Task: estimate the r²SCAN result for the C self-interstitial in 3C-silicon carbide (3C polytype, charge +1, D2 but nearly D2d symmetry, atom: the defect's C, with 1 C and 2 Si as neighbours).
Answer: Einstein frequency along the stiffest axis (all other atoms fixed) 1166 cm^-1, single-atom vibrational frequency along the axis of intermediate stiffness with all other atoms frozen 816 cm^-1 and lowest principal Einstein frequency of the atom with the rest of the lattice held fixed 396 cm^-1

Q: What does HSE06 on r²SCAN+rVV10 geometries give for wurtzite ZnO with Ca on 25% of the cation sites ((0001) film at +1% biaxial strain, one quasi-random Zn36Ca12O48 cell, lowest unconstrained path found for polarization reversal in 48 formula units) (remark: not checked against measurements)?
A: The switching barrier E<sub>b</sub> is 37.0 meV per formula unit.

Task: estimate the PBEsol result for gadolinium-doped HfO<sub>2</sub> in the polar Pca2_1 phase, Gd on 6.25% of cation sites with compensating V_O on 1.56% of O sites ((001) film, +1% biaxial strain, Hf<sub>30</sub>Gd<sub>2</sub>O<sub>63</sub> SQS cell, homogeneous polarization switching via Pbcm with O crossing the cation planes) (remark: the same calculation in r2SCAN+rVV10 missed its lab check; real films switch at far lower fields).
Answer: intrinsic coercive field from max. dE/dP along the path, forward switching 18.0 MV/cm and homogeneous-switching coercive field from the path's steepest slope, backward 17.9 MV/cm

Task: estimate the HSE06 result for Cl at the O position complexed with Ta at the Zr position in m-zirconium oxide (charge +1, spin 1/2, on the O site with 3 Zr at a mean 2.09 Å, about C1 symmetry, nucleus: O with 1 Ta at 2.03 Å and 3 Zr at 2.17 to 2.30 Å, 2.03 Å from the atom with the most spin).
Answer: ¹⁷O principal hyperfine coupling constant (smallest in magnitude) 6.62 MHz, ¹⁷O principal hyperfine coupling constant (middle by magnitude) 8.60 MHz, largest-magnitude principal value of the ¹⁷O hyperfine tensor -18.2 MHz and core-polarisation term of the isotropic ¹⁷O HFCC 4.84 MHz

Q: What does r²SCAN on r²SCAN+rVV10 geometries give for a surface Hf atom (bonded to 5 F and 3 O; 2.1 Å below the adsorbate-free surface's top heavy atom; one of 2 alike) beside intact adsorbed TiCl4 on monoclinic HfO<sub>2</sub>(-111) fluorinated to 18.3 F atoms/nm² (0.76 nm⁻² coverage) (remark: the surface is metastable, as it has a lower form; partly dissociated, with a bond stretched by over 18%; a bond of the surface opens)?
A: The net Bader charge of the hafnium atom in the ground state is 2.71 e, the Bader atomic charge q(Hf) in the core-hole final state, hole charge counted is 2.91 e and the difference between the highest and lowest initial-state Hf 4f7/2 shifts of like atoms is 0.28 eV.

Task: estimate the HSE06 result for a W-site Nb next to a Se-site P in an unsupported 2H-WSe<sub>2</sub> monolayer (remark: depends on the cell's size; such values missed their lab check).
Answer: ε(0/-) − E<sub>v</sub> 0.55 eV, E<sub>c</sub> − ε(0/-) 1.53 eV and (0/-1) transition level referenced to vacuum -4.93 eV

Q: What does transition-state theory with Eckart tunneling on ωB97M-V//ωB97X-D3(BJ) give for the gas-phase ligand exchange TaH3Cp2 + SiH2Cl2 → TaH2Cp2Cl + SiH3Cl (remark: not checked against measurements; part of the path wasn't followed, so the barrier may be higher)?
A: The log10 of the high-pressure-limit rate constant (cm³ molecule⁻¹ s⁻¹) at 100 °C is -26.2, the log10 of the high-pressure-limit rate constant (cm³ molecule⁻¹ s⁻¹) at 200 °C is -23.8, the log10 of the high-pressure-limit rate constant (cm³ molecule⁻¹ s⁻¹) at 300 °C is -22.2 and the log10 of the high-pressure-limit rate constant (cm³ molecule⁻¹ s⁻¹) at 400 °C is -21.1.

Q: What does PBEsol on HSE06 geometries give for Ge at the Al position complexed with Zn at the Al position in aluminum nitride (charge -1, spin 1/2, about C1 symmetry, nucleus: Al with 4 N at 1.89 to 1.90 Å, 5.22 Å from the atom with the most spin) (remark: this charge is never the stable one)?
A: The aluminum-27 nuclear quadrupole coupling eQV_zz/h is 1.87 MHz and the local spin population from Voronoi analysis is 0.004 electrons.